First-principles data

AM05 predicts that trigonal Al₄Cu₂IrRu (space group P3m1) (remark: doubtful: it includes the strain energy of another functional's geometry) has a formation energy of -0.36 eV/atom.
HSE06 gives cubic CaNaP (space group F4̄3m) a calculated band gap of 2.60 eV.
HISS+SOC predicts that trigonal Ba₂HN (space group P3̄m1) has a calculated smallest direct gap of 2.740 eV.
r²SCAN predicts that trigonal Al₃As₂Sb (space group P3m1) has an electron effective mass of 0.33 m_e.
r²SCAN gives smithsonite (CO₃Zn) (space group R3̄c) a calculated smallest direct gap of 5.336 eV.
GAM predicts that La3YS6 (space group P3m1) (-0.5% biaxial strain in the (11-20) plane) has an energy relative to the unstrained cell of 0.422 meV/atom and a mean in-plane stress, positive in tension of -0.287 GPa.
r²SCAN gives hexagonal AuC₂SiV₄ (space group P6̄m2) a formation energy of -0.53 eV/atom.
r²SCAN gives tetragonal MgPbSSe (space group P4̄m2) a formation energy of -0.95 eV/atom.
PBEsol predicts that hexagonal AlHfSi (space group P6̄2m) has a resistivity at 300 K of 53.6 μΩ cm.
HSE06+BSE gives trigonal K₂S₂Sr (space group P3̄m1) a refractive index at 589 nm with excitons of 2.284.
r²SCAN predicts that hexagonal CoRuTa (space group P6₃/mmc) has a density of states within about 0.2 eV of the Fermi level of 0.597 states/eV per atom.
LDA predicts that hexagonal C₂InSnV₄ (space group P6̄m2) has a density of states within about 0.2 eV of the Fermi level of 0.691 states/eV per atom.
DSH gives monoclinic AlInN₄Sc₂ (space group Pm) (+1% [010] uniaxial strain) a calculated band gap of 3.23 eV.
PBEsol gives trigonal AsGa₃N₃Sb (space group P3m1) (at the lattice parameters of Ga₃AlN₃As) (remark: doubtful: this method may have relaxed the cell to another structure than the given one) a density of states within about 0.2 eV of the Fermi level of 0.261 states/eV per atom.
r²SCAN predicts that ScZrRh2 (space group Fm-3m) has a volume of 17.2 Å³/atom.
PBEsol predicts that hexagonal Cl₃CsV (space group P6₃/mmc) (remark: not the ground state) has a largest spin moment on one atom of 2.009 μB. In the lab, it shows an ordered moment of 1.9 μB (CsNiCl3 type, single crystal, for V, extrapolated to 0 K).
r2SCAN+SOC gives monoclinic AcAg₂ScSe₄ (space group P2/m) a volume of 25.3 Å³/atom.
HSE12 predicts that hexagonal In₂N (space group P6₃mc) (at the lattice parameters of Sc₂N) has a density of states within about 0.2 eV of the Fermi level of 0.182 states/eV per atom.
PBEsol predicts that LaSi2NbO8 (space group I-4) (remark: doubtful) has an electron effective mass of 3.57 m_e.
r²SCAN gives LiScO2 (space group I41/amd) (on the lattice of LiAlO2) a mean distance to the nearest neighbour of 1.931 Å and a mean distance from the Sc site to its 6 nearest neighbours of 1.972 Å.
BEEF-vdW predicts that rhombohedral AuBa₂BrO₂ (space group R3̄m) has a calculated smallest direct gap of 2.618 eV.
PBEsol gives monoclinic HfLi₂Se₅Sr₂ (space group C2/m) (ε_biax = -1.5% in the (001) plane, all other strains zero) a lowest optical phonon at the zone centre (negative if imaginary) of 43.19 cm⁻¹.
HSE06 gives CuHg2GaTe4 (space group I-42m) a hole mass (harmonic mean over directions) of 0.109 m_e.
optB88-vdW gives trigonal AgAu₂Sn₂ (space group P3̄m1) a density of states within about 0.2 eV of the Fermi level of 0.357 states/eV per atom.
HISS gives monoclinic Cu₂GeSTe₃Zn (space group Cm) a calculated band gap of 0.73 eV.
r2SCAN+rVV10 gives hexagonal BP (space group P6̄m2) (-3% [11̄00] uniaxial strain) a mean transverse strain of 0.363 %.
PBEsol gives tetragonal NZr₂ (space group I4₁/amd) (+4.5% isotropic strain within the (001) plane) a density of states within about 0.2 eV of the Fermi level of 0.571 states/eV per atom, an energy relative to the unstrained cell of 64.19 meV/atom and a mean in-plane stress, positive in tension of 12.60 GPa.
HSE06 predicts that AgCd2AlTe4 (space group I-42m) has a lowest optical phonon at the zone centre (negative if imaginary) of 35.71 cm⁻¹.
vdW-DF2 gives cubic Cu₃HfS₄ (space group P4̄3m) (at the lattice parameters of HfAg₃S₄) a calculated band gap of 0.00 eV.
PET-OMat-S (machine-learned potential) predicts that trigonal Ge₂PbSn (space group P3m1) has an elastic constant C44 of 19.99 GPa, a Poisson's ratio (Hill average) of 0.265, a longitudinal speed of sound in a polycrystal of 3.382 km/s, a transverse speed of sound in a polycrystal of 1.912 km/s and an elastic Debye temperature of 200.0 K.
r²SCAN gives hexagonal Ge₂Ta (space group P6₂22) (+1.5% [0001]/[11̄00] shear strain) a density of states within about 0.2 eV of the Fermi level of 0.347 states/eV per atom, an energy relative to the unstrained cell of 1.243 meV/atom and a shear stress of 1.661 GPa.
BEEF-vdW predicts that BiTe2 (space group C2/m) has a density of states within about 0.2 eV of the Fermi level of 0.219 states/eV per atom.